r²SCAN+rVV10 shifted to the HSE06 gap gives tetragonal BaCa₂SbAs in P4mm a calculated onset above band gap of 0.23 eV, an onset of direct absorption at 10 per μm of 2.66 eV, a direct absorption at 589 nm of 0.00 per μm and an efficiency of an ideal solar cell 0.5 μm thick by direct absorption of 12.7 %.

r²SCAN+rVV10 shifted to the HSE06 gap gives monoclinic C₁₂H₈Eu₂N₄O₁₄ in C2/c a calculated onset above band gap of 0.10 eV, an onset of direct absorption at 10 per μm of 2.80 eV, a direct absorption at 589 nm of 0.00 per μm and an efficiency of an ideal solar cell 0.5 μm thick by direct absorption of 8.6 %.

r²SCAN+rVV10 shifted to the HSE06 gap gives monoclinic EuGa₂Br₈ in C2/m a calculated onset above band gap of 0.14 eV, an onset of direct absorption at 10 per μm of 5.98 eV, a direct absorption at 589 nm of 0.00 per μm and an efficiency of an ideal solar cell 0.5 μm thick by direct absorption of 8.1 %.

r²SCAN shifted to the HSE06 gap + spin-orbit coupling predicts that BiCdSe2Br in Pnma has a calculated onset above band gap of 0.16 eV, an onset of direct absorption at 10 per μm of 2.14 eV, a direct absorption at 589 nm of 7.6 per μm and an efficiency of an ideal solar cell 0.5 μm thick by direct absorption of 24.3 %.

r²SCAN+rVV10 shifted to the HSE06 gap predicts that TlSmS2 in R-3m (remark: 4f levels left out) has a calculated onset above band gap of 0.94 eV, an onset of direct absorption at 10 per μm of 3.85 eV, a direct absorption at 589 nm of 0.00 per μm and an efficiency of an ideal solar cell 0.5 μm thick by direct absorption of 2.1 %.

r²SCAN+rVV10 shifted to the HSE06 gap gives Cs3RbAu2As2 in Pm a calculated onset above band gap of 0.26 eV, an onset of direct absorption at 10 per μm of 2.21 eV, a direct absorption at 589 nm of 6.1 per μm and an efficiency of an ideal solar cell 0.5 μm thick by direct absorption of 23.8 %.

r²SCAN+U shifted to the HSE06 gap predicts that orthorhombic TlAcFe₂O₆ in Imm2 has a calculated onset above band gap of 0.73 eV, an onset of direct absorption at 10 per μm of 2.76 eV, a direct absorption at 589 nm of 0.00 per μm and an efficiency of an ideal solar cell 0.5 μm thick by direct absorption of 9.7 %.

r²SCAN+U shifted to the HSE06 gap predicts that tetragonal AlCrSbO₆ in P4₂nm has a calculated onset above band gap of 0.19 eV, an onset of direct absorption at 10 per μm of 2.31 eV, a direct absorption at 589 nm of 0.00 per μm and an efficiency of an ideal solar cell 0.5 μm thick by direct absorption of 15.7 %.

r²SCAN+rVV10 shifted to the HSE06 gap gives orthorhombic Cs₂CoVSe₄ in Fddd a calculated onset above band gap of 0.01 eV, an onset of direct absorption at 10 per μm of 1.58 eV, a direct absorption at 589 nm of 7.6 per μm and an efficiency of an ideal solar cell 0.5 μm thick by direct absorption of 31.4 %.

r²SCAN+rVV10 shifted to the HSE06 gap gives monoclinic Tl₂GaPaCl₈ in P2/m a calculated onset above band gap of 0.36 eV, an onset of direct absorption at 10 per μm of 2.39 eV, a direct absorption at 589 nm of 0.26 per μm and an efficiency of an ideal solar cell 0.5 μm thick by direct absorption of 12.9 %.

r²SCAN+rVV10 shifted to the HSE06 gap gives rhombohedral Tl₄ScPu₃S₈ in R-3m a calculated onset above band gap of 0.01 eV, an onset of direct absorption at 10 per μm of 2.34 eV, a direct absorption at 589 nm of 0.00 per μm and an efficiency of an ideal solar cell 0.5 μm thick by direct absorption of 18.3 %.

r²SCAN+rVV10 shifted to the HSE06 gap predicts that triclinic C₁₂H₉BrN₄O in P-1 has a calculated onset above band gap of 0.05 eV, an onset of direct absorption at 10 per μm of 3.19 eV, a direct absorption at 589 nm of 0.00 per μm and an efficiency of an ideal solar cell 0.5 μm thick by direct absorption of 3.1 %.

r²SCAN+rVV10 shifted to the HSE06 gap predicts that Rb2AgHCl6 in P21/c has a calculated onset above band gap of 0.01 eV, an onset of direct absorption at 10 per μm of 2.10 eV, a direct absorption at 589 nm of 10 per μm and an efficiency of an ideal solar cell 0.5 μm thick by direct absorption of 22.7 %.

r²SCAN+rVV10 shifted to the HSE06 gap predicts that NbOI2Br in C2 has a calculated onset above band gap of 0.13 eV, an onset of direct absorption at 10 per μm of 2.32 eV, a direct absorption at 589 nm of 2.2 per μm and an efficiency of an ideal solar cell 0.5 μm thick by direct absorption of 22.4 %.

r²SCAN+rVV10 shifted to the HSE06 gap predicts that monoclinic Rb₃LaDy₂Te₆ in C2/m (remark: 4f levels left out) has a calculated onset above band gap of 0.74 eV, an onset of direct absorption at 10 per μm of 2.93 eV, a direct absorption at 589 nm of 0.00 per μm and an efficiency of an ideal solar cell 0.5 μm thick by direct absorption of 5.2 %.

r²SCAN+U+rVV10 shifted to the HSE06 gap gives trigonal KFeRhCl₆ in P312 a calculated onset above band gap of 0.03 eV, an onset of direct absorption at 10 per μm of 3.12 eV, a direct absorption at 589 nm of 0.00 per μm and an efficiency of an ideal solar cell 0.5 μm thick by direct absorption of 8.4 %.